Within r2SCAN+U, KCrPO$_4$ in Pmn2$_1$ is found to have a crystallographic density D$_x$ of 2.90 g/cm³ and a decomposition energy ΔE$_d$ (compound minus competing phases) of 66 meV/atom.
Within r2SCAN+U, CsCoF$_4$ in P4/mbm is found to have a crystallographic density D$_x$ of 4.58 g/cm³.
Tl$_2$HfSe$_3$ in P2$_1$/m was studied in DFT (PBE), where its net magnetization equals 0.00 Bohr magnetons per atom.
Within DFT (PBE), La$_2$Ga$_2$I in P6$_3$/mmc is found to have a net magnetization of 0.00 Bohr magnetons per atom.
PaOF$_3$ in P4$_1$22 was studied in r2SCAN meta-GGA, where its crystallographic density D$_x$ equals 6.76 g/cm³ and its cohesive energy equals 6.33 eV per atom.
CsLaCe$_2$Br$_{10}$ in I4/mmm was studied in r2SCAN+U, where its bulk modulus equals 35 GPa.
Rh$_2$HfSi in P6$_3$/mmc was studied in DFT (PBE), where its net magnetization equals 0.00 Bohr magnetons per atom.
CaNi2AlO6 in C2 was studied in r2SCAN+rVV10, where its theoretical smallest direct band-gap energy E$_g$,dir equals 0.58 eV.